Calculated properties

Calculations on Zr6RuTeSe (No. 174) with r2SCAN yield a formation energy of -0.74 eV per atom.